DFT results

| formula | space group | case | functional | remark | result |
|---|---|---|---|---|---|
| AlN | P63mc | ordered alloy with Fe on 1 of 8 Al sites, wurtzite structure, neutral Al7FeN8 cell of symmetry P3m1, in shear on (10-10) along [-12-10], other stresses relaxed | RPBE | - | true shear stress (at 1.4% shear strain) 1.53 GPa; true shear stress (at 3.5% shear strain) 3.79 GPa; true shear stress (at 7% shear strain) 7.38 GPa; true shear stress (at 10.5% shear strain) 10.6 GPa; true shear stress (at 14% shear strain) 13.2 GPa; true shear stress (at 17.5% shear strain) 15.2 GPa |
| cubic Si | Fd-3m | (111)[-1-12] shear loading, all other σ_ij = 0 | RPBE | past the first instability in r2SCAN | true shear stress (at 24.5% shear strain) 11.7 GPa; true shear stress (at 26.2% shear strain) 11.4 GPa; true shear stress (at 28% shear strain) 10.5 GPa |